Task: estimate the PET-OMat-S (machine-learned potential) result for Ti2NbMn3 (space group P4/mmm) (-0.75% uniaxial strain parallel to [001]).
Answer: mean atomic volume 13.6 Å³/atom

Q: What does r2SCAN+D3(BJ) give for CdIrF6 (space group R-3)?
A: The calculated Eg is 0.46 eV.